Crystal; Symmetry; Case; Functional; Remark; Result
GdN; Fm-3m, No. 225; (110)-oriented surface, 10.4 Å film; PBEsol; -; max. atomic spin moment ms 6.811 Bohr magnetons
LaIrIn5; P4/mmm, No. 123; neutral lanthanum monovacancy, 28-atom cell, from the pure elements; PET-MAD-S 1.6 (machine-learned potential); -; defect formation energy 3.00 eV
ordered SrHf0.5Zr0.5O3; I4/m, No. 87; potassium incorporated on the strontium sublattice, 1 in 8; revPBE; doubtful: it includes the strain energy of another functional's geometry; substitutional energy 4.25 eV
ordered In0.25Ga0.5Al0.25Sb; R3m, No. 160; (11-20)-oriented surface, 8.8 Å film; r2SCAN; -; EA 3.89 eV
NbWS2Se2; Pmm2, No. 25; chlorine incorporated on the selenium sublattice (next to 1 Nb and 2 W), 25% Cl; AM05; doubtful; density of states within about 0.4 eV of the Fermi energy 0.258 states/eV per atom
Hf2CN; P-3m1, No. 164; -; PBE; -; "density of states within about 0.2 eV of the Fermi energy 0.287 states/eV per atom; ⟨vF⟩ 5.555 10⁵ m/s"
Cd4As2S; P3m1, No. 156; (11-20)-oriented surface, 8.9 Å film; PBEsol; -; valence band maximum below the vacuum level 5.14 eV
ordered CdS0.2Te0.8; R3m, No. 160; (11-20)-oriented surface, 6.9 Å film; SCAN; doubtful: it includes the strain energy of another functional's geometry; E_surf 0.28 J m-2